Computed values

[r2SCAN+rVV10] monoclinic Li2Tl3InI6 (space group C2/m): average Bader volume of Li = 4.5 Å³, average Bader volume of Tl = 33.5 Å³, average Bader volume of In = 30.6 Å³, average Bader volume of I = 49.4 Å³
[r2SCAN] hexagonal ZrV2B6 (space group P6/mmm): average Bader volume of Zr = 10.7 Å³, average Bader volume of V = 8.9 Å³, average Bader volume of B = 8.4 Å³